Computed values

compound	space group	case	theory	result
AuAlS2	P2/c	(110) surface, 9.4 Å film	r2SCAN+D4	surface energy 0.84 J/m²
chalcopyrite AgAlSe2	I-42d	Cr at the Ag position, 1 out of 10	B1WC	calculated gap between the highest occupied and lowest unoccupied levels 0.917 eV; net spin magnetisation per cell 5 Bohr magnetons; largest atomic spin magnetic moment 4.142 Bohr magnetons